Calculated properties

r2SCAN+rVV10 with HSE06 band edges run on film of cubic KZnF3 (110) on tetragonal SnO2 (110), lattice match 2 finished: VBM of KZnF3 relative to SnO2 = -1.20 eV, CBM of KZnF3 relative to SnO2 = 2.32 eV